Computed values

compound; case; theory; remark; result
(101) face of alpha-cristobalite SiO2 carrying 4.9 hydroxyls per square nanometre as single silanols; "N atom (in C10H29N4Ta; bonded to C and Ta) of reacted Ta(NtBu)(NMe2)3 (turned into C10H29N4Ta (with H2 from the slab, on O)), coverage = 0.61/nm2"; PBEsol ΔSCF on r²SCAN+rVV10 geometries; "its lab check passed, but had no case like this; other products may be lower"; BE(N 1s) relative to E_vac of the surface prior to adsorption (single-line experimental calibration) 403.00 eV
a-Si3N4 with 4.3 NH2 sites and 4.3 NH sites per nm² of surface; "surface N atom (bonded to H and 2 Si, and to Al of the adsorbate; 1.0 Å below the adsorbate-free surface's top heavy atom) beside intact adsorbed AlEt3, coverage = 0.86/nm2"; HSE06 ΔSCF on r²SCAN+rVV10 geometries; "its lab check passed, but had no case like this; one small patch, and a learned potential made the glass; the surface is metastable, as it has a lower form"; "BE(N 1s) relative to E_vac of the surface prior to adsorption (single-line experimental calibration) 402.05 eV; N 1s CLS relative to the substrate component 0.97 eV"
hydroxylated (-111) surface of monoclinic HfO2 with 2.3 terminal and 2.3 bridging OH groups per nm²; "N atom (in C8H25N4Sn; bonded to 2 C and Sn) of reacted Sn(NMe2)4 (turned into C8H25N4Sn (with H from the slab, on Hf and O)), coverage = 0.76/nm2"; r²SCAN ΔSCF on r²SCAN+rVV10 geometries; "its lab check passed, but had no case like this; other products may be lower"; BE(N 1s) relative to E_vac of the surface prior to adsorption (single-line experimental calibration) 403.13 eV
clean Ru(0001); "N atom (in C8H24N4Ta; bonded to 2 C and Ta; N-C 1.44 Å, N-Ta 2.07 Å) of reacted Ta(NMe2)5 (split into C8H24N4Ta (on Ru) and C2H6N (on Ru)), coverage = 0.99/nm2"; RPBE ΔSCF on r²SCAN+rVV10 geometries; "its lab check passed, but had no case like this; other products may be lower; the hole is probably overscreened in this small cell; a charge-transfer final state, so the main line may lie higher"; N 1s BE (vs. E_F, one-point calibration to experiment) 397.98 eV
half-monolayer (2×1) phase of O in triply coordinated sites on Mo(110); N atom (bonded to 2 C, and to 2 Mo of the surface) of intact adsorbed imidazole, coverage = 0.89/nm2; PBEsol ΔSCF on r²SCAN+rVV10 geometries; "its lab check passed, but had no case like this; at best metastable, as a reacted form is lower"; N 1s BE (vs. E_F, one-point calibration to experiment) 399.83 eV
Si(100)-(2×1), with one F on each dimer atom; N atom (bonded to 2 C, and to Si of the surface) of intact adsorbed pyridine, coverage 0.85 per nm²; PBEsol ΔSCF on r²SCAN+rVV10 geometries; "at best metastable, as a reacted form is lower; less sure, as electrons probably drifted into a level that the hole pulls down"; BE(N 1s) relative to E_vac of the surface prior to adsorption (single-line experimental calibration) 406.70 eV